First-principles data

Sc2Ti3N4 [Immm, No. 71], spin-orbit: if heavy
functional: phonons alone in r2SCAN, at 300 K
intrinsic (phonon-limited) resistivity ρ_e-ph at T = 300 K (r²SCAN plus SOC correction, if any): 44.56 μΩ-cm
electron λ_mfp (300 K, r2SCAN, any SOC correction applied): 4.7 nm

ZrSi2 [Cmcm, No. 63], spin-orbit: if heavy
functional: phonons alone in r2SCAN, at 300 K
intrinsic (phonon-limited) resistivity ρ_e-ph at T = 300 K (r²SCAN plus SOC correction, if any): 16.90 μΩ-cm
electron λ_mfp (300 K, r2SCAN, any SOC correction applied): 15.1 nm

HfTiAlN [P6_3mc, No. 186], spin-orbit: if heavy
functional: the Boltzmann equation for a metal (on r2SCAN's electron-phonon coupling, with PBEsol's spin-orbit correction)
intrinsic (phonon-limited) resistivity ρ_e-ph at T = 300 K (r²SCAN plus SOC correction, if any): 20.99 μΩ-cm
phonon-limited resistivity at 300 K along the most conductive direction (r2SCAN, with any spin-orbit correction): 18.49 μΩ-cm
maximum-to-minimum directional resistivity ratio from r2SCAN with any spin-orbit coupling correction: 1.56
electron λ_mfp (300 K, r2SCAN, any SOC correction applied): 7.7 nm
τ_Drude (300 K, r2SCAN, SOC-corrected where applicable): 15.2 fs
r2SCAN square-wire resistivity ρ (w = 8 nm, T = 300 K, any SOC correction included): 32.2 μΩ-cm

RuRhAl2 [Fm-3m], spin-orbit: if heavy
functional: phonons alone in r2SCAN, at 300 K
intrinsic (phonon-limited) resistivity ρ_e-ph at T = 300 K (r²SCAN plus SOC correction, if any): 2.72 μΩ-cm
electron λ_mfp (300 K, r2SCAN, any SOC correction applied): 41.8 nm

ordered ScSe0.5S0.5 [P-6m2, No. 187], spin-orbit: if heavy
functional: phonons alone in r2SCAN, at 300 K
intrinsic (phonon-limited) resistivity ρ_e-ph at T = 300 K (r²SCAN plus SOC correction, if any): 34.94 μΩ-cm
electron λ_mfp (300 K, r2SCAN, any SOC correction applied): 5.7 nm

K2LaC6S2 [P-3m1], spin-orbit: if heavy
functional: phonons alone in r2SCAN, at 300 K
intrinsic (phonon-limited) resistivity ρ_e-ph at T = 300 K (r²SCAN plus SOC correction, if any): 11.44 μΩ-cm
electron λ_mfp (300 K, r2SCAN, any SOC correction applied): 34.7 nm

Ta2WRe [Cmmm], spin-orbit: if heavy
functional: the Boltzmann equation for a metal (on r2SCAN's electron-phonon coupling, with PBEsol's spin-orbit correction)
intrinsic (phonon-limited) resistivity ρ_e-ph at T = 300 K (r²SCAN plus SOC correction, if any): 7.08 μΩ-cm
ρ_ph(300 K) along the most conductive axis: 6.72 μΩ-cm
ratio of the resistivity along the least conductive direction to that along the most conductive: 1.12
electron λ_mfp (300 K, r2SCAN, any SOC correction applied): 18.9 nm
τ_Drude (300 K, r2SCAN, SOC-corrected where applicable): 20.1 fs
r2SCAN square-wire resistivity ρ (w = 8 nm, T = 300 K, any SOC correction included): 18.2 μΩ-cm

Pd4Ag3Zn [R-3m], spin-orbit: if heavy
functional: phonons alone in r2SCAN, at 300 K
intrinsic (phonon-limited) resistivity ρ_e-ph at T = 300 K (r²SCAN plus SOC correction, if any): 2.86 μΩ-cm
electron λ_mfp (300 K, r2SCAN, any SOC correction applied): 39.9 nm

fluorite-type CuAl2 [Fm-3m], spin-orbit: if heavy
functional: phonons alone in r2SCAN, at 300 K
intrinsic (phonon-limited) resistivity ρ_e-ph at T = 300 K (r²SCAN plus SOC correction, if any): 4.08 μΩ-cm
electron λ_mfp (300 K, r2SCAN, any SOC correction applied): 23.8 nm

Pt6SbAsTe2 [R3m, No. 160], spin-orbit: if heavy
functional: the Boltzmann equation for a metal (on r2SCAN's electron-phonon coupling, with PBEsol's spin-orbit correction)
intrinsic (phonon-limited) resistivity ρ_e-ph at T = 300 K (r²SCAN plus SOC correction, if any): 23.37 μΩ-cm
ρ_ph(300 K) along the most conductive axis: 16.59 μΩ-cm
ratio of the resistivity along the least conductive direction to that along the most conductive: 7.71
electron λ_mfp (300 K, r2SCAN, any SOC correction applied): 7.9 nm
τ_Drude (300 K, r2SCAN, SOC-corrected where applicable): 12.2 fs
r2SCAN square-wire resistivity ρ (w = 8 nm, T = 300 K, any SOC correction included): 28.2 μΩ-cm

Sc2IrPt [P4/mmm, No. 123], spin-orbit: if heavy
functional: the Boltzmann equation for a metal (on r2SCAN's electron-phonon coupling, with PBEsol's spin-orbit correction)
intrinsic (phonon-limited) resistivity ρ_e-ph at T = 300 K (r²SCAN plus SOC correction, if any): 12.68 μΩ-cm
phonon-limited resistivity at 300 K along the most conductive direction (r2SCAN, with any spin-orbit correction): 7.58 μΩ-cm
maximum-to-minimum directional resistivity ratio from r2SCAN with any spin-orbit coupling correction: 2.52
electron λ_mfp (300 K, r2SCAN, any SOC correction applied): 10.2 nm
τ_Drude (300 K, r2SCAN, SOC-corrected where applicable): 12.5 fs
r2SCAN square-wire resistivity ρ (w = 8 nm, T = 300 K, any SOC correction included): 11.2 μΩ-cm

HfSiSe [P4/nmm, No. 129], spin-orbit: if heavy
functional: the Boltzmann equation for a metal (on r2SCAN's electron-phonon coupling, with PBEsol's spin-orbit correction)
intrinsic (phonon-limited) resistivity ρ_e-ph at T = 300 K (r²SCAN plus SOC correction, if any): 17.85 μΩ-cm
phonon-limited resistivity at 300 K along the most conductive direction (r2SCAN, with any spin-orbit correction): 12.57 μΩ-cm
maximum-to-minimum directional resistivity ratio from r2SCAN with any spin-orbit coupling correction: 8.93
electron λ_mfp (300 K, r2SCAN, any SOC correction applied): 21.4 nm
τ_Drude (300 K, r2SCAN, SOC-corrected where applicable): 30.5 fs
r2SCAN square-wire resistivity ρ (w = 8 nm, T = 300 K, any SOC correction included): 46.8 μΩ-cm